Calculated properties

HSE06 gives Ag at the Zn position (Ag_Zn) in ZnAu2F8 (P21/c) (substituted fraction x = 1/4) a calculated HOMO-LUMO energy gap ΔE_HL of 2.231 eV, a M_tot per cell of 1 Bohr magnetons and a maximum site-projected spin moment of 0.659 Bohr magnetons.
PBEsol gives Zr at the Nb position (Zr_Nb) in RbNbAsO5Cl (P4/nmm) (substituted fraction x = 1/4) a calculated HOMO-LUMO energy gap ΔE_HL of 0.933 eV.
HSE06 predicts that Te at the Ta position (Te_Ta) in trirutile Ta2VO6 (doped with 25% tellurium) (remark: not the ground state) has a calculated HOMO-LUMO energy gap ΔE_HL of 1.250 eV, a M_tot per cell of 5 Bohr magnetons and a maximum site-projected spin moment of 2.285 Bohr magnetons.
PBEsol gives a neutral Ge vacancy in PdGeS (Pca21) (24-atom cell) a calculated HOMO-LUMO energy gap ΔE_HL of 0.000 eV.